Computed values

| formula | space group | case | theory | ΔE_sub [eV] |
|---|---|---|---|---|
| T′-La2CuO4 | I4/mmm | Si substituting for Cu, 1 in 5 | hybrid DFT (HSE06) | -5.77 |
| In6P2As3Sb | P3m1, trigonal | nitrogen dopant on a phosphorus site (N_{P}) (site 1 of 2), 1 in every 6 substituted | r2SCAN+SOC | 1.68 |